Simulation summary

a 5-atom Zn cluster on bare wurtzite ZnO(10-10), lowest form found, unreacted with the surface
functional: rev-vdW-DF2
remark: the same calculation in r2SCAN+rVV10 missed its lab check
Eb = [n E_adatom/slab − E_cluster/slab − (n − 1) E_slab]/n: -0.01 eV
E_(N−1) + E1 − EN (adsorbed clusters and isolated adatom): 0.02 eV
energy per metal atom referenced to the bulk phase of the metal: 0.33 eV
mean adsorption energy per atom relative to free atoms (positive = exothermic): 0.78 eV